Calculations on TiMoTe4 [P-6m2, no. 187] (+2.4% biaxial strain in the (0001) plane) with DFT-LDA yield a DOS within ~0.2 eV of E_F of 0.348 states/eV per atom, an elastic strain energy of 10.17 meV/atom and an average in-plane normal stress (+ tensile, − compressive) of 2.790 GPa.
Calculations on TiAl2 [Cmmm, no. 65] (-0.75% biaxial strain in the (001) plane) with DFT-LDA yield a DOS within ~0.2 eV of E_F of 0.416 states/eV per atom, an elastic strain energy of 1.430 meV/atom and an average in-plane normal stress (+ tensile, − compressive) of -1.827 GPa.
With DFT-LDA, we obtain for TaNbCN [R3m, no. 160] (+3% biaxial strain in the (11-20) plane, other dimensions held) a DOS within ~0.2 eV of E_F of 0.299 states/eV per atom, a mean Fermi velocity ⟨v_F⟩ of 7.525 10⁵ m/s, an elastic strain energy of 43.25 meV/atom and an average in-plane normal stress (+ tensile, − compressive) of 20.26 GPa.
With GGA-PBEsol, we obtain for LaB6 [Pm-3m, no. 221] (-1.5% biaxial strain in the (001) plane) a DOS within ~0.2 eV of E_F of 0.122 states/eV per atom, an elastic strain energy of 7.657 meV/atom and an average in-plane normal stress (+ tensile, − compressive) of -8.228 GPa.
Calculations on In2O2Te [I4/mmm, no. 139] with LAK yield a DOS within ~0.2 eV of E_F of 0.183 states/eV per atom.
Calculations on L10 AuNi with MS2 yield a DOS within ~0.2 eV of E_F of 0.796 states/eV per atom, a spin polarisation near the Fermi level of -60.64 % and a largest single-site spin moment (m_max) of 0.816 μB.
With r2SCAN meta-GGA, we obtain for IrCu [P-6m2, no. 187] a DOS within ~0.2 eV of E_F of 1.133 states/eV per atom and a mean Fermi velocity ⟨v_F⟩ of 3.085 10⁵ m/s.
Calculations on SiGe7 [Cm, no. 8] (+2% biaxial strain in the (010) plane) with DFT-LDA yield a DOS within ~0.2 eV of E_F of 0.045 states/eV per atom.
Calculations on Co2Ag3Cu [P2/m, no. 10] (+2.25% shear strain between [100] and [010]) with DFT-LDA yield a DOS within ~0.2 eV of E_F of 0.905 states/eV per atom, a spin polarisation near the Fermi level of -68.24 % and a largest single-site spin moment (m_max) of 1.752 μB.
Calculations on CoCu4 [R-3m] with AM05 yield a DOS within ~0.2 eV of E_F of 0.599 states/eV per atom, a spin polarisation near the Fermi level of -46.88 % and a largest single-site spin moment (m_max) of 1.558 μB.
With GGA-PBE, we obtain for Ti2WCN2 [Imm2, no. 44] a DOS within ~0.2 eV of E_F of 0.407 states/eV per atom.
Calculations on PtNiGeSi [Pm] with GGA-PBEsol yield a DOS within ~0.2 eV of E_F of 0.281 states/eV per atom.